Simulation summary

unimolecular gas-phase decomposition of InCl(OH)₂ to InCl(OH) + OH by CCSD(T)//ωB97X-D3(BJ) (remark: not checked against measurements) -> BDE(0 K) 3.59 eV
SiHCl₃ adsorbed at the hydroxylated (111) facet of bixbyite-structured Y₂O₃ bearing 3.1 bridging OH groups per nm², intact molecule, surface coverage 0.52 nm^-2 by HSE06-D3//r²SCAN+rVV10 (remark: not checked against measurements; at best metastable, as a reacted form is lower in r2SCAN+rVV10) -> adsorbate binding energy Eb (more negative = stronger binding) -2.48 eV
Mg/O co-substituted wurtzite Al₀.₆₇Sc₀.₃₃N (4.17% of cation sites Mg, 4.17% of anion sites O), 0 GPa, Al₃₀Sc₁₆Mg₂N₄₆O₂ quasirandom supercell, single configuration by PBEsol (remark: the same calculation in r2SCAN+rVV10 missed its lab check) -> squared thickness-mode coupling factor k_t² 30.6 %
methylated amorphous SiO2 (a model of SiOCH), with 2.8 Si-CH3 and 1.4 OH per nm², tris(dimethylamino)(methyl)silane adsorbed, 1.45 nm² cell by transition-state theory on optB88-vdW//r²SCAN+rVV10 (remark: not checked against measurements; one patch of a glass that a learned potential made; the slab may have a lower form) -> Arrhenius activation energy Ea,des for desorption of the intact molecule, T = 250 °C 0.98 eV, common logarithm of k_des in s⁻¹ for the molecularly adsorbed species leaving intact at 150 °C 6.8, common logarithm of k_des in s⁻¹ for the molecularly adsorbed species leaving intact at 250 °C 9.0, common logarithm of k_des in s⁻¹ for the molecularly adsorbed species leaving intact at 350 °C 10.5, common logarithm of k_des in s⁻¹ for the molecularly adsorbed species leaving intact at 450 °C 11.6
Ru(0001)-p(2×2)-O (θ = 1/4, hcp sites), C atom (bonded to 2 H and O, and to Ru of the surface) of intact adsorbed HCHO, areal coverage of 0.99 per square nanometer by r²SCAN on r²SCAN+rVV10 geometries -> ground-state Bader charge of C 0.30 e, QTAIM charge of C in the presence of the core hole, including the hole's charge -0.59 e, Bader electrons gained by the adsorbate upon core-hole creation (overestimates the charge transfer) 0.79
amorphous Ga-Zn oxide (Ga:Zn = 5:1), O atom (bonded to 3 Ga at 1.82 to 1.95 Å) (the higher in coupling of 2 such), defect-free, quenched sample 1 by LAK on r²SCAN geometries (remark: such values missed their lab check; a learned potential made the glass) -> C_Q(¹⁷O) 5.42 MHz
first transition state for Ga–As bond cleavage in GaCl₂(H₂O)-AsH₂ (GaAs cluster model) by H₃PO₄ in water, 3 further explicit waters, etchant at 1 mol/L, a path on which the metal first binds the new group; at this point: Ga-O forms by ωB97M-V/SMD//B3LYP-D4 -> bond order (Wiberg) of the Ga–As linkage to the departing fragment 0.97, intrinsic atomic orbital (IAO) charge on the Ga center 0.73 e, q_IAO(leaving As) -0.09 e, bond order (Wiberg) of the nascent Ga–O bond 0.22
oxygen vacancy near the Al₂O₃/GaN(0001) interface, 4.8 Å deep in a-Al₂O₃ on Ga-face GaN (0001), interface 1, 3 Al neighbours by TASK (remark: one site in one model; a metastable level in HSE06; not converged with the cell's size; a lower structure may be missing; the same calculation in HSE06 missed its lab check) -> Et − Ev (+2/+1), GaN 1.52 eV
dissociation of adsorbed CHNH into adsorbed CH and NH on the Si-terminated Mo₅Si₃(110) surface by harmonic transition-state theory on optB88-vdW//rev-vdW-DF2 (remark: the same calculation in rev-vdW-DF2 missed its lab check on barriers) -> 200 °C forward rate constant, log10(k/s⁻¹) 3.2, 300 °C forward rate constant, log10(k/s⁻¹) 5.0, 400 °C forward rate constant, log10(k/s⁻¹) 6.3, lg(k_rev/s⁻¹) at 300 °C, site-normalised, unit coverages -3.3
gaseous C10H24Cl2GeN6 (SMILES CN(C)C(=[N][Ge]([Cl])([Cl])[N]=C(N(C)C)N(C)C)N(C)C), from the crystal with space group P21/c, 4 formula units per primitive cell by rev-vdW-DF2 -> electric dipole moment 3.90 D, average germanium–chlorine bond length 2.217 Å, average germanium–nitrogen bond length 1.805 Å
helium–bismuth neutral-atom pair in isolation, lowest-lying state found, measured from the free-atom dissociation limit by scalar-relativistic CCSD(T) (remark: not checked against measurements; lacks spin-orbit coupling, which matters here) -> pair interaction energy at an interatomic distance of 0.6 Å 176.5 eV, pair interaction energy at an interatomic distance of 0.7 Å 109.8 eV, pair interaction energy at an interatomic distance of 0.8 Å 70.23 eV, pair interaction energy at an interatomic distance of 0.9 Å 45.41 eV, pair interaction energy at an interatomic distance of 1 Å 29.63 eV, pair interaction energy at an interatomic distance of 1.1 Å 19.58 eV
missing oxygen atom in the amorphous Ga₂O₃ network, site average by HSE06 (relaxed in HSE06) (remark: a learned potential made the glass; probably too shallow; leaves out levels buried in the valence band, so may be too shallow) -> filled Kohn-Sham defect level relative to the conduction band minimum, charge 0 -2.49 eV
wurtzite AlN:B with 8.33% cation substitution and B columns running along the c axis, unstrained Al₄₄B₄N₄₈ supercell by r²SCAN+rVV10 -> stiffened longitudinal acoustic velocity along c 11.25 km/s
conversion of SiF₃(N(SiH₃)₂) and H₂O into SiF₃(OH) and SiH₃(NHSiH₃) in water, non-ionized species at 1 mol·L⁻¹ in pure water, solvent not modeled explicitly by ωB97M-V/SMD//B3LYP-D4 (remark: checked against only a few measurements) -> free energy of reaction ΔGr (T = 25 °C) -38.2 kJ/mol, change in electronic energy on reaction -18.8 kJ/mol
SiH3CH3 adsorbed on Co/Si-terminated CoSi(100) by optB88-vdW//rev-vdW-DF2 (remark: the same calculation in rev-vdW-DF2 missed its lab check) -> adsorption energy ΔE_ads (exothermic negative) -1.11 eV, formation energy relative to CH₄(g), SiH₄(g) and H₂(g) -0.87 eV
a single Al adatom on Cu(100) by transition-state theory on PBEsol with r²SCAN+rVV10's prefactor (remark: the same calculation in r2SCAN+rVV10 missed its lab check on barriers; the prefactor is assumed, and may be tenfold off) -> atomic exchange rate per path, adatom with surface atom, at 25 °C 0.61 s⁻¹, atomic exchange rate per path, adatom with surface atom, at 100 °C 250 s⁻¹, atomic exchange rate per path, adatom with surface atom, at 250 °C 240000 s⁻¹, atomic exchange rate per path, adatom with surface atom, at 400 °C 1.1e+07 s⁻¹
Bi6 cluster adsorbed on monolayer MoS₂, putative global minimum, unreacted with the surface by r²SCAN+rVV10 (remark: this method missed its lab check) -> average adatom–adatom binding energy per atom of the cluster, isolated-adatom reference (positive = attractive) 1.78 eV, Eb/n relative to isolated gas-phase atoms (positive = bound) 2.10 eV, ΔE of fission into supported clusters of size 4 and 2 1.39 eV, ΔE of fission into supported clusters of size 3 and 3 2.48 eV
gas-phase electron-impact dissociative ionization TiCl₃(OCH₂CF₃) + e⁻ → Cl⁺ + TiCl₂(OCH₂CF₃) + 2e⁻ by B2GP-PLYP-D3(BJ)//ωB97X-D3(BJ) (remark: not checked against measurements) -> thermodynamic threshold energy at 0 K 16.97 eV
beta-Si₃N₄ in No. 176, Re_Si, N↑ − N↓ equivalent to 1 μB at q = -4 and 2 μB at q = -5, higher-lying local minimum at q = -4 by r2SCAN (remark: one charge is never the lowest (negative U); a lower electronic state was found; an unsure charge correction; such energies were too low in their lab check) -> vertical emission energy for radiative electron capture at charge state -4 0.49 eV, Franck-Condon photoionization energy for electron release from charge -5 1.74 eV, vertical emission energy for radiative hole capture at charge state -5 3.25 eV, vertical photoionization energy for hole emission from charge state -4 4.50 eV
gas-phase reaction TiCp(OMe)3 + NH3 → Ti(NH2)(OMe)3 + CpH by transition-state theory on PBE0-D3(BJ) (remark: not checked against measurements; the barrier from the reactants' complex may be much higher) -> decadic logarithm of the rate per molecule (s⁻¹) at T = 200 °C with 100 Pa of the co-reactant -9.2, decadic logarithm of the rate per molecule (s⁻¹) at T = 300 °C with 100 Pa of the co-reactant -7.2, decadic logarithm of the rate per molecule (s⁻¹) at T = 400 °C with 100 Pa of the co-reactant -5.7
amorphous oxide with a metal composition of In:Ga:Zn = 2:1:3, Zn atom (neighbours O at 1.92, 1.98, 2.01 and 2.04 Å; H at 1.70 Å; nearest metal Ga at 3.03 Å; 1.7 Å from the defect) at interstitial H (charge 0; as H on metal; nearest metals Zn at 1.7 Å, In at 2.0 Å, Zn at 2.8 Å, Zn at 2.9 Å and Zn at 3.0 Å) by r2SCAN (remark: a learned potential made the glass; the structure isn't a minimum in HSE06; the isotropic part lacks core polarization; this form is never the stable one in HSE06) -> zinc-67 isotropic hyperfine constant -58.5 MHz, ⁶⁷Zn hyperfine tensor eigenvalue closest to zero -40.4 MHz, principal ⁶⁷Zn HFCC (middle in magnitude) -61.2 MHz, largest-magnitude ⁶⁷Zn A-tensor principal component -73.8 MHz
reaction in which HF cleaves the Zr–N bond of Zr(OH)₃-NHZr(OH)₃, a model fragment of an oxidised zirconium nitride surface, in an aqueous medium, with 3 extra explicit water molecules and 1 M etchant, route where the new group first attaches to the metal by LC-ωPBE-D3(BJ)/SMD//B3LYP-D4 (remark: this method missed its lab check; no saddle was found, so a constrained structure stands in for it; includes the metal's uptake of water; the metal may hold too few waters; forms with a further bridge, which can be much lower, were left out) -> Gibbs energy of the Zr–N cleavage transition state (TS2) at 25 °C measured from the reactants at infinite separation -122.8 kJ/mol
gas-phase reaction Rh(C5Me5)(CO)2 → Rh(C5Me5)(CO) + CO by r²SCAN-D4//PBE0-D3(BJ) (remark: not checked against measurements; the program warned about an electronic state; a ground state's spin is unsure) -> enthalpy of bond dissociation at 298 K 247.2 kJ/mol
the reaction Ti(C6H6)2* → Ti(cyclo[CCHCHCHCHCH])(C6H6)* + H* on Si-terminated C54-TiSi2(111) precovered with 15.4 Si per nm², 1.82 nm² cell by RPBE//rev-vdW-DF2 (remark: the barrier may be too high, as the path starts above the reactants' lowest state; the layer is metastable; the barrier may be too low, as DFT didn't follow the whole path; it binds differently on the clean surface; the clean surface's cell may differ in width) -> transition-state energy relative to that on the clean surface, both referenced to the gas phase 0.19 eV
gas-phase ion-pair formation e⁻ + SiH(NMe2)2 → Si(NMe2)2⁺ + H⁻ + e⁻ by PBE0-D3(BJ)//ωB97X-D3(BJ) (remark: not checked against measurements) -> thermodynamic threshold energy at 0 K 8.68 eV
Al-substituted polar orthorhombic ZrO₂ with Al on 6.25% of cation sites and 1.56% of the O sites vacant to compensate it, coherent with the (001) plane of the polar phase at +2% biaxial strain, in its own most stable orientation, one SQS supercell (Zr₃₀Al₂O₆₃) by HSE06 on r²SCAN+rVV10 geometries (remark: not checked against measurements; the polar phase is strongly distorted) -> E_HOMO − E_HOMO(polar Pca2_1 film), anion-aligned -0.01 eV, conduction band edge relative to that of the polar Pca21 film, with levels aligned at the anions 0.03 eV
antipolar Pbca-HfO₂ with 6.25% of the host cations replaced by yttrium and 6.25% by tantalum, 0 GPa, Hf₂₈Y₂Ta₂O₆₄ quasirandom supercell, single configuration by PBEsol (remark: not checked against measurements) -> shortest edge length of the pseudo-cubic unit cell 5.003 Å, intermediate pseudocubic lattice parameter 5.057 Å, longest pseudocubic lattice parameter 5.223 Å
product adduct in the gas-phase ligand-exchange reaction of TaF₅ with AlCl₃ to give TaClF₄ and AlCl₂F, singlet spin state by ωB97X-D3(BJ) -> Al-F internuclear distance for the bond formed in going from reactants to products 1.79 Å, Al-F Mayer bond order (bond formed by the reaction) 0.66
NaCl-type MgO with 8 Be substituted for Mg per 16 formula units, 1 SQS cell, unstressed, sp. gr. P1, apc ≤ bpc ≤ cpc, monodomain, 0 K, const. strain by PBEsol (remark: not checked against measurements; the rock-salt cell is probably only metastable; r2SCAN+rVV10 misses the rise in permittivity seen in real (Be,Mg)O films) -> b-axis large-signal dielectric constant κ for a ±1 MV/cm field swing 17.9, induced polarization along b at 1 MV/cm (stiffer sense) 1.36 μC/cm2, charged energy density for a b-axis field of 1 MV/cm with the dielectrically stiffer polarity 0.66 J/cm³, field-induced polarization at 1 MV/cm along b in the softer sense 1.63 μC/cm2, stored energy density at 1 MV/cm along the b axis for the softer field polarity 0.85 J/cm³
HF-mediated Si–N bond breaking with H₃O⁺ participation in the SiF₃-NH₂ cluster model of SiN_x in aqueous media, 3 further explicit waters, etchant at 1 mol/L, its parts already together, a second alternative to the lowest path found, associative path by ωB97M-V/SMD//B3LYP-D4 (remark: this method missed its lab check; rough, as a constrained structure stands in for a saddle; ωB97M-V's Si-N barriers are far below those from measured etch rates) -> Gibbs energy of activation at 25 °C taken as the largest increase from the reactants or any preceding minimum 73.0 kJ/mol
gaseous CoMe(CO), name: carbonyl(methyl)cobalt by PBE0-D3(BJ)//ωB97X-D3(BJ) (remark: not checked against measurements) -> ionization energy without geometry relaxation 8.38 eV, first adiabatic ionization energy 7.82 eV, vertical EA 0.81 eV
gaseous CFClCF by ωB97M-V//ωB97X-D3(BJ) (remark: not checked against measurements) -> AEA 2.57 eV